Q: What does DFT (PBEsol) give for the (201) surface plane of PtTaAs (space group Pnma)?
A: The electron work function is 4.85 eV.

Task: estimate the r²SCAN+rVV10 result for the (31$\bar{1}$) surface plane of Sn$_{2}$ZnSb$_{2}$ (space group C2/m).
Answer: electron work function 4.84 eV